{"formula": "H interstitial near the o-HfO2(100)/a-Al2O3 interface", "case": "6.3 Å into the orthorhombic HfO2 from interface 2, bonded to 1 O at charge +1, bonded to 2 Hf at charge -1, Fermi level at the VBM of orthorhombic HfO2, against H2 molecules", "xc": "HSE06", "remark": "one site in one model; not checked against measurements", "formation energy (charge -1) [eV]": 5.24}
{"formula": "Pt(111) with adsorbed cyclo-CH(O)CH2CH2CHCHCH2CH2CH", "xc": "rev-vdW-DF2", "remark": "this method missed its lab check", "formation energy (against H2O(g), CH4(g) and H2(g)) [eV]": 7.30}
{"formula": "vacant O site near the junction of Al2O3 with the (001) surface of Si", "case": "2.3 Å into the amorphous Al2O3 from interface 2, the lower (001) face of Si against Al2O3, at a site bonded to 3 Al, Fermi level at the VBM of Si, against O2 molecules", "xc": "r²SCAN", "remark": "one site in one model; not checked against measurements", "formation energy (charge 0) [eV]": 6.55}
{"formula": "Si vacancy near the SiO2/4H-SiC(1-100) interface", "case": "1.0 Å into the 4H-SiC from interface 1, at a site bonded to 3 C + 1 O, Fermi level at the VBM of 4H-SiC, against Si", "xc": "HSE06", "remark": "one site in one model; includes a wider rearrangement of the stack; its rebonding leaves an atom further out short of a bond; not converged with the cell's size; not checked against measurements", "formation energy (charge -2) [eV]": 11.73, "formation energy (charge -3) [eV]": 15.51}